First-principles data

the gas-phase reaction AlH2(OEt) → AlH(OEt) + H was studied in PBE0-D3(BJ), where its d_reactant(Al-H), leaving ligand equals 1.584 Å, its Σ(Wiberg-Mayer bond orders) to the leaving ligand equals 0.89, its relaxed stretching force constant of the bond being broken equals 211 N/m, its net Bader charge on the leaving group in the reactant equals -0.74 e and its bond snapping energy (electronic, unrelaxed fragments) equals 348 kJ mol⁻¹. the gas-phase reaction AlH → Al + H was studied in PBE0-D3(BJ), where its d_reactant(Al-H), leaving ligand equals 1.665 Å, its Σ(Wiberg-Mayer bond orders) to the leaving ligand equals 0.94, its relaxed stretching force constant of the bond being broken equals 153 N/m, its net Bader charge on the leaving group in the reactant equals -0.78 e and its bond snapping energy (electronic, unrelaxed fragments) equals 289 kJ mol⁻¹.